Computed values

1. ThTe2I2 [C2/m, monoclinic], neutral V_{Te} (site 2 of 2), 30-site supercell, all Δμ = 0 relative to the elemental phases: MACE-MPA-0+D3(BJ) (machine-learned potential) defect formation energy 0.77 eV